* orthorhombic ordered CdS0.5Te0.5 (No. 26), (010)-oriented surface, 15.0 Å film: DFT-PBEsol ionization potential 5.2 eV
* monoclinic Al8Mo3 (No. 12), gold on the molybdenum site (11-fold site), 11.1% Au: mBEEF density of states within about 0.4 eV of the Fermi level 0.265 states/eV per atom